First-principles data

When Ta3VIr2 (Fmm2) (in the Ta3VCo2 lattice) is calculated with LDA, the DOS within ~0.2 eV of EF is 0.742 states/eV per atom.
When Hf5In3 (Cmmm) is calculated with HSE, the DOS within ~0.2 eV of EF is 0.572 states/eV per atom.
We ran MS1 on HfAgCuAl (F-43m) and found that its DOS within ~0.2 eV of EF is 0.310 states/eV per atom and its average vF is 7.661 10⁵ m/s.
We ran MS-B86bl on Sc4PtAg3 (P4/mmm) and found that its DOS within ~0.2 eV of EF is 0.678 states/eV per atom.
We ran r²SCAN on Sc4Co2NiZn (R-3m) (uniaxial strain ε = +3% along [1-100]) and found that its DOS within ~0.2 eV of EF is 0.670 states/eV per atom, its strain energy is 5.405 meV atom⁻¹ and its axial stress under uniaxial loading (tensile positive) is 3.646 GPa.
We ran mBEEF on HfTi5Sn4 (P4/m) and found that its DOS within ~0.2 eV of EF is 0.862 states/eV per atom.
When La2Cu2Zn (Immm) is calculated with GGA-PBEsol, the DOS within ~0.2 eV of EF is 0.851 states/eV per atom.
We ran PBEsol+SOC on CrMoN2 (P4/mmm) (pressure: 9 GPa) and found that its DOS within ~0.2 eV of EF is 0.716 states/eV per atom, its largest local magnetic moment (spin contribution) is 2.171 Bohr magnetons and its magnitude of the largest atomic orbital magnetic moment is 0.035 Bohr magnetons.
When CoPdSi4 (R-3m) is calculated with SCAN+rVV10, the DOS within ~0.2 eV of EF is 0.169 states/eV per atom.
We ran r²SCAN on Rh5Fe (P4/mmm) (pressure: 5 GPa) (remark: not the ground state) and found that its DOS within ~0.2 eV of EF is 1.182 states/eV per atom, its spin polarization ratio near the Fermi energy is -0.88 % and its largest local magnetic moment (spin contribution) is 2.997 Bohr magnetons.
When AuGe4CdSb4 (P2) (at 3 GPa) is calculated with HSE03, the DOS within ~0.2 eV of EF is 0.358 states/eV per atom.
When TiWGe (P4/nmm) is calculated with GGA-PBEsol, the DOS within ~0.2 eV of EF is 0.726 states/eV per atom.
When AgAu2Pb (Cmc21) is calculated with HSE (remark: doubtful), the DOS within ~0.2 eV of EF is 0.262 states/eV per atom.
When Ru4RhNi (P3m1) is calculated with GGA-PBEsol, the DOS within ~0.2 eV of EF is 1.023 states/eV per atom.
We ran TASK on Ga2Sb2NP3 (P3m1) and found that its DOS within ~0.2 eV of EF is 0.115 states/eV per atom.
We ran r2SCAN+rVV10 on hydrogen chloride (Pm-3m) (pressure: 1.5 GPa) and found that its DOS within ~0.2 eV of EF is 0.834 states/eV per atom, its average vF is 4.188 10⁵ m/s and its enthalpy relative to the Pnma phase is 1846 meV atom⁻¹.
When ScAgCu4 (F-43m) is calculated with GGA-PBEsol, the DOS within ~0.2 eV of EF is 0.618 states/eV per atom, the VRH shear modulus G is 49.54 GPa, the Hill-averaged Young's modulus is 132.7 GPa, the elastic stiffness c11 is 197.9 GPa, the elastic stiffness c12 is 106.9 GPa and the elastic stiffness c44 is 52.42 GPa.
We ran GGA-PBEsol on ZrAu6Al (P4/mmm) and found that its DOS within ~0.2 eV of EF is 0.575 states/eV per atom.
We ran optB88-vdW on dizirconium silicide (I4/mcm) (uniaxial strain ε = +0.75% along [001]) and found that its DOS within ~0.2 eV of EF is 0.565 states/eV per atom.
We ran HISS on MnAu3Cd (P2_1/m) and found that its DOS within ~0.2 eV of EF is 0.249 states/eV per atom, its spin polarization ratio near the Fermi energy is -8.38 % and its largest local magnetic moment (spin contribution) is 4.607 Bohr magnetons.
When CoZrNi2Si4 (Pmm2) (on the lattice of CoPtNi2Si4) is calculated with OFR2, the DOS within ~0.2 eV of EF is 0.491 states/eV per atom.
When Lu5Se4S (I4/mmm) (-3% biaxial strain parallel to (001), zero out-of-plane strain) is calculated with GGA-PBEsol, the DOS within ~0.2 eV of EF is 0.329 states/eV per atom, the strain energy is 31.34 meV atom⁻¹ and the mean in-plane stress σ∥ (positive = tensile) is -8.605 GPa.
We ran mBEEF on Ir3Te2 (R32) (in the Pt3Te2 lattice) and found that its DOS within ~0.2 eV of EF is 0.670 states/eV per atom.
We ran WC on Zr6PdSe2 (P-62m) and found that its DOS within ~0.2 eV of EF is 0.595 states/eV per atom.